rev-vdW-DF2 run on CuI adsorbed on the CH₃-precovered Al-terminated θ-CuAl₂(001) surface (6.8 CH₃/nm²), cell cross-section 1.46 nm^2 (remark: the surface itself rearranges; the layer rearranges into a higher form than its reference, and a lower one may exist) finished: shortest adsorbate-surface Cu-Cu bond length = 2.35 Å, shortest Cu–Al bond length between adsorbate and surface = 2.58 Å, d(Cu–I) in the adsorbate = 2.42 Å